crystal	space group	system	method	result
Sillén-type BaBiO2Br	Cmcm	(010) surface	r²SCAN	surface formation energy 0.30 J m⁻²
Y2PdIn intermetallic	#225	-	r²SCAN	K_0 78 GPa
Sc4HfN4 (scandium hafnium nitride)	#166	(10-17) facet	r²SCAN	surface formation energy 1.57 J m⁻²
B1 Ga7 Nb8 O32 (101) surface	#8	-	r²SCAN	surface formation energy 0.89 J m⁻²